DFT results

A surface Cu atom (bonded to 8 Cu, and to Si of the adsorbate; level with the adsorbate-free surface's top heavy atom) beside reacted SiCl4 (split into Cl3Si (on Cu) and Cl (on Cu)) on clean Cu(100) (coverage 0.99 × 10¹⁴ cm⁻²) was studied in r²SCAN ΔSCF on r²SCAN+rVV10 geometries (remark: its lab check passed, but had no case like this; other products may be lower), where its Cu 2p3/2 binding energy (referenced to the Fermi level, calibrated to one measured line) equals 933.15 eV, its copper 2p3/2 core-electron binding energy shift (ΔCEBE) from the same level in the substrate equals 0.34 eV, its initial-state part of BE(Cu 2p3/2) − BE(substrate Cu 2p3/2) equals 0.46 eV and its final-state term of ΔEB(Cu 2p3/2) relative to the substrate peak equals -0.12 eV.